Simulation summary

We ran r²SCAN on F on O's site next to interstitial F in monoclinic HfO2 (P21/c) (in its lowest form at each charge) (remark: not checked against measurements) and found that its relaxation volume ΔV_rel of the 0 charge state is 1.0 Å³, its dE_f/dε for biaxial strain in the (001) plane, tension positive, q = 0 is 29 meV/% and its slope of defect formation energy vs. axial tensile strain, uniaxial stress in the [100] direction, q = 0 is 37 meV/%.
When the H_i–C_i complex in 4H-silicon carbide (in its lowest form at each charge) is calculated with r²SCAN (remark: not checked against measurements), the trace of the relaxation volume tensor for q = -1, EF at the VBM is 13.9 Å³, the defect relaxation volume in charge state -1 at EF = E_CBM is 13.5 Å³, the gradient of formation energy against tensile biaxial strain, (001) plane, charge -1, p-type limit (EF at VBM) is -441 meV/%, the strain derivative of the defect formation energy for uniaxial stress along [100] (tensile strain positive), charge state -1, EF at the VBM, minimum over defect orientations is -218 meV/% and the maximum strain derivative of the defect formation energy over orientations, uniaxial tension along [100], charge state -1, Fermi level at the VBM is -136 meV/%.